DFT results

## In8AlAs9 [#8], close pair
r2SCAN meta-GGA results
binding energy E_b of the defect pair (negative for attraction): -0.003 eV

## Zn7AlCd4S12 [#156], far pair
r2SCAN+D3(BJ) results
remark: doubtful: this method may have relaxed the cell to another structure than the given one
binding energy E_b of the defect pair (negative for attraction): -0.460 eV

## Bi2In9Y6La3Te16 [#1], middle pair
PET-OMat-S (machine-learned potential) results
binding energy E_b of the defect pair (negative for attraction): 0.072 eV

## Ga2Y8InMg5 [#107], far pair
HSE06 hybrid DFT results
remark: doubtful: it includes the strain energy of another functional's geometry
binding energy E_b of the defect pair (negative for attraction): 0.137 eV